Computed values

BaNiCl6 [R-3m], at 2 GPa by BEEF-vdW => photon energy at which the absorption coefficient reaches 10 μm⁻¹ 0.774 eV, reflectance (589 nm) 21.85 %, 589 nm refractive index 1.308, extinction coefficient at 589 nm 1.170, 193 nm refractive index 2.127, extinction coefficient at 193 nm 0.243
monoclinic BiIn₂LaSe₄ [P2/m], ε_biax = +2.4% in the (010) plane, all other strains zero by r²SCAN => photon energy at which the absorption coefficient reaches 10 μm⁻¹ 1.716 eV, reflectance (589 nm) 43.37 %, 589 nm refractive index 4.503, extinction coefficient at 589 nm 1.234, 193 nm refractive index 0.798, extinction coefficient at 193 nm 1.779
monoclinic PtZrHfS₃Se₃ [Cm] by rev-vdW-DF2 => photon energy at which the absorption coefficient reaches 10 μm⁻¹ 1.264 eV, reflectance (589 nm) 43.58 %, 589 nm refractive index 3.785, 193 nm refractive index 1.824, extinction coefficient at 193 nm 1.891
monoclinic InBiSn₂Se₂S₃ [Cm] by GGA-PBEsol => photon energy at which the absorption coefficient reaches 10 μm⁻¹ 0.821 eV, reflectance (589 nm) 48.51 %, 589 nm refractive index 3.969, extinction coefficient at 589 nm 2.479, 193 nm refractive index 1.213, extinction coefficient at 193 nm 1.638
orthorhombic Al₂Ga₂ZnMgO₈ [Imm2], ε_biax = -1.5% in the (001) plane by mTASK => photon energy at which the absorption coefficient reaches 10 μm⁻¹ 6.728 eV, reflectance (589 nm) 6.241 %, 589 nm refractive index 1.666, extinction coefficient at 589 nm 0.000, 193 nm refractive index 1.875, extinction coefficient at 193 nm 0.117
orthorhombic Pb₂CdMgO₄ [Pmm2], lattice fixed to that of MgCdSn₂O₄ by r2SCAN+rVV10 => photon energy at which the absorption coefficient reaches 10 μm⁻¹ 1.700 eV, reflectance (589 nm) 27.72 %, 589 nm refractive index 2.954, extinction coefficient at 589 nm 0.845, 193 nm refractive index 1.610, extinction coefficient at 193 nm 1.121
trigonal Zn₂BaAs₂ [P3̄m1], ε_biax = -2% in the (0001) plane by GGA-PBEsol => photon energy at which the absorption coefficient reaches 10 μm⁻¹ 1.237 eV, reflectance (589 nm) 40.34 %, 589 nm refractive index 3.810, extinction coefficient at 589 nm 1.551, 193 nm refractive index 0.985, extinction coefficient at 193 nm 2.228
monoclinic CdCs₂AsH [P2₁/m] by HSE12s => photon energy at which the absorption coefficient reaches 10 μm⁻¹ 2.314 eV, reflectance (589 nm) 24.66 %, 589 nm refractive index 2.973, extinction coefficient at 589 nm 0.035, 193 nm refractive index 1.667, extinction coefficient at 193 nm 1.251